Computed values

[r²SCAN] tetragonal C13PSi12 (152) surface [I-4]: γ_surf = 2.90 J/m^2
[r2SCAN+rVV10] tetragonal BeCd2HgTe4 [P-4m2]: density = 6.26 g/cc, signed distance to the hull of all other phases (positive above) = 49 meV per atom, E_coh per atom = 2.53 eV/atom
[r²SCAN] orthorhombic Nb6Si5 (011) surface [Ibam]: γ_surf = 2.07 J/m^2
[r²SCAN] tetragonal Cu4Zr5 (107) surface [I4/mmm]: γ_surf = 1.83 J/m^2
[r²SCAN] rhombohedral CoGdO3 [R-3c]: computed direct gap Eg^dir = 0.82 eV
[r2SCAN+rVV10] monoclinic Cs2HgSiTe4 (111) surface [C2/c]: γ_surf = 0.21 J/m^2
[r²SCAN] hexagonal N4Nb3Zr [P-6m2], spin-orbit: if heavy: phonon-limited resistivity at room temperature along the most conductive direction (r2SCAN, with any spin-orbit correction) = 25.95 micro-ohm cm, resistivity anisotropy ρ_max/ρ_min (r2SCAN, with any spin-orbit correction) = 1.23, resistivity due to phonon scattering at 77 K, calculated with Ziman's formula = 1.72 micro-ohm cm, temperature coefficient of the phonon-limited resistivity at room temperature (r2SCAN, with any spin-orbit correction) = 0.464 % per K, r2SCAN Drude scattering time τ of electrons at room temperature, including any SOC correction = 15.7 fs, bare plasma frequency from the r2SCAN functional, after any correction for spin-orbit effects = 3.35 eV
[HSE] orthorhombic PdSe2Tl2 [Cmc2_1]: computed E_gap = 0.44 eV
[r2SCAN+rVV10] Ba4Zn4Sn19 [I-43m]: formation energy = -0.35 eV/atom
[r²SCAN] orthorhombic N3NbTi4 [Cmcm]: density = 5.82 g/cc, E_coh per atom = 6.44 eV/atom, DOS at EF = 0.548 per eV per atom
[GGA-PBEsol] monoclinic BaHgS2 [C2/m]: G = 13 GPa, Young's modulus = 31 GPa
[r2SCAN+rVV10] cubic Bi12Br4LaSr15 [Im-3m]: density = 5.92 g/cc, E_coh per atom = 3.44 eV/atom, DOS at EF = 0.608 per eV per atom
[r²SCAN] monoclinic Sb2Zn [C2/c]: thermal-conductivity-weighted median phonon mean free path at room temperature from r2SCAN BTE calculations = 154.6 nm, four-phonon scattering rate of heat-carrying phonons normalized to their total rate at room temperature (Boltzmann equation, r2SCAN functional) = 12.5 %
[HSE] monoclinic Ca4Gd4NbO28Ta3Ti4 [P2/m]: computed E_gap = 4.51 eV
[r2SCAN+rVV10] TiP2O7 [Pc]: formation energy = -2.61 eV/atom
[phonons alone in PBEsol, at 300 K] cubic InS3Y4 [Pm-3m]: electron mean free path at room temperature = 14.7 nm
[r²SCAN] orthorhombic Cu2SiTe3 (100) surface [Pnma]: γ_surf = 0.28 J/m^2
[r2SCAN+U] orthorhombic HgMn2NiO6 (001) surface [Cmcm]: ionization potential (IP) = 6.24 eV
[r2SCAN+rVV10] tetragonal SSeTl2 [P4/mbm], temperature: 300: maximum directional lattice thermal conductivity at room temperature from the Boltzmann transport equation with r2SCAN = 1.01 W m-1 K-1, isotopically pure average lattice thermal conductivity at room temperature (r2SCAN, BTE) = 0.56 W m-1 K-1, four-phonon scattering rate of heat-carrying phonons normalized to their total rate at room temperature (Boltzmann equation, r2SCAN functional) = 35.4 %, thermal-conductivity-weighted median phonon mean free path at room temperature from r2SCAN BTE calculations = 3.0 nm, lattice thermal conductivity along the a axis at room temperature from the Boltzmann transport equation with r2SCAN = 0.34 W m-1 K-1, κph(300 K) parallel to b from the Peierls–Boltzmann equation at the r²SCAN level = 0.34 W m-1 K-1
[AMSET without the carriers' screening of phonons (r2SCAN's bands fitted to HSE06's, with spin-orbit coupling)] rhombohedral Hg3K2NiO6 [R-3], temperature: 600, bands: hse06, carriers: electrons, doping: 19: thermoelectric power from AMSET for 10¹⁹ electrons/cm³ at 600 K = -606 uV/K, n-type PF_max at 600 K calculated with AMSET = 2.2 μW/(cm K²), peak n-type thermoelectric power factor S²σ at 600 K along the most favorable axis, from AMSET = 2.2 μW/(cm K²), best-to-worst-axis S²σ ratio at 600 K from AMSET, at the electron concentration that maximizes the best-axis S²σ = 1.0, zT_max (n-type, 600 K, assumed κ_lat) = 0.13
[r²SCAN] tetragonal AuO2 (gold dioxide) [P4_2/mnm]: V/N = 11.8 A^3/atom
[Meep, on r2SCAN+rVV10 with the gap of HSE06] orthorhombic Fe2RuSe3Te3 [Pmn2_1] (remark: a lower bound): wire-grid PER at 365 nm = 67.6 dB
[rev-vdW-DF2] trigonal B2F2O3Sn [P31m]: density = 4.47 g/cc, signed distance to the hull of all other phases (positive above) = -22 meV per atom
[Boltzmann equation in r2SCAN, with Zn's mass set to 24.3] cubic Be3Se4Zn [P-43m], temperature: 300, mass of: Zn, mass: 24.3: coherence fraction κC/(κP + κC) at room temperature from r2SCAN BTE calculations with one element's mass modified = 0.91 %, four-phonon contribution to the total scattering rate of heat-carrying phonons at room temperature with one element's mass modified (BTE, r2SCAN) = 7.2 %, mean free path above which phonons carry half of the heat at room temperature (Boltzmann transport equation, r²SCAN, altered mass for one element) = 144.2 nm, r2SCAN phonon thermal conductivity in the a direction at room temperature from Boltzmann transport theory with one element's mass artificially altered = 46.23 W m-1 K-1, b-axis lattice thermal conductivity at room temperature (BTE, r2SCAN) with the atomic mass of one element changed = 46.23 W m-1 K-1, κph ∥ c (300 K, phonon BTE, DFT-r2SCAN, modified mass for one element) = 46.23 W m-1 K-1